Computed values

GGA-PBEsol gives Cu₂HgSe₄Si (space group I4̄, #82) (at p = 4 GPa) a lattice parameter along the a axis of 5.513 angstrom, a c-axis length of 11.07 angstrom, a D_calc of 6.629 g/cm^3, a mean nearest-neighbour distance of 2.345 angstrom, a minimum distance from Se to its nearest neighbors of 2.293 angstrom and a distance from Se to its farthest first-shell neighbor of 2.593 angstrom. Experiment gives Cu2HgSe4Si (wurtz-stannite, Pmn21) at ambient pressure a density of 6.248 g/cm³ (300 K, X-ray).
PBE+D3(BJ) gives Mo₂ReS₈W (space group P6̄m2, #187) a lattice parameter along the a axis of 3.147 angstrom, a c-axis length of 24.00 angstrom, a D_calc of 6.602 g/cm^3, a mean nearest-neighbour distance of 2.400 angstrom, a minimum distance from Re to its nearest neighbors of 2.395 angstrom and a distance from Re to its farthest first-shell neighbor of 2.395 angstrom.
GGA-PBE predicts that As₂Ga₂InP (space group P3m1, #156) (ε_[11̄00] = -2.4%, uniaxial) has a lattice parameter along the a axis of 4.042 angstrom, a c-axis length of 10.16 angstrom, a D_calc of 4.948 g/cm^3, a mean nearest-neighbour distance of 2.461 angstrom, a minimum distance from P to its nearest neighbors of 2.391 angstrom and a distance from P to its farthest first-shell neighbor of 2.473 angstrom.
GGA-PBEsol gives ordered Zr₀.₇₅Hf₀.₂₅O₂ (space group Amm2, #38) a lattice parameter along the a axis of 3.579 angstrom, a lattice parameter b of 7.155 angstrom, a c-axis length of 10.33 angstrom, a D_calc of 7.285 g/cm^3 and a mean nearest-neighbour distance of 2.071 angstrom.
GGA-PBEsol predicts that Co2NiSi6 (space group P-3m1) (-3.6% biaxial strain in the (0001) plane) has a lattice parameter along the a axis of 3.637 angstrom, a c-axis length of 9.554 angstrom, a D_calc of 5.235 g/cm^3, a mean nearest-neighbour distance of 2.265 angstrom, a minimum distance from Ni to its nearest neighbors of 2.281 angstrom and a distance from Ni to its farthest first-shell neighbor of 2.374 angstrom.
GGA-PBEsol gives MgZnAs2O7 (space group C2/m) (C2 order with 67% unlike pairs) a lattice parameter along the a axis of 10.32 angstrom, a lattice parameter b of 8.588 angstrom, a c-axis length of 6.440 angstrom and a β (conventional cell) of 114.7 °.
GGA-PBEsol gives ordered ZnTe₀.₅Se₀.₅ (space group P6̄m2, #187) (at p = 3 GPa) a lattice parameter along the a axis of 4.147 angstrom, a c-axis length of 20.69 angstrom, a D_calc of 5.452 g/cm^3, a mean nearest-neighbour distance of 2.445 angstrom and a first-shell ⟨d⟩ at the Zn site of 2.507 angstrom.
GGA-PBE gives Al₂C₃Hf₅ (space group R3̄m, #166) ((0001) biaxial strain, ε = -1.2%) a lattice parameter along the a axis of 3.244 angstrom, a c-axis length of 51.42 angstrom, a D_calc of 10.44 g/cm^3, a mean nearest-neighbour distance of 2.400 angstrom, a minimum distance from C to its nearest neighbors of 2.218 angstrom and a distance from C to its farthest first-shell neighbor of 2.334 angstrom.